formula & case & theory & Al-As distance (bond to the leaving group) [Å] \\
\hline
intermediate along the hydrolytic pathway breaking the Al-As bond of Al(OH)$_2$(H$_2$O)-AsH$_2$ (cluster model for AlAs) by water in aqueous medium & 3 further explicit waters, in pure water, hydrolysis; at this point: with the bond broken and no new group other than water on the metal & B3LYP-D4/C-PCM & 4.284 \\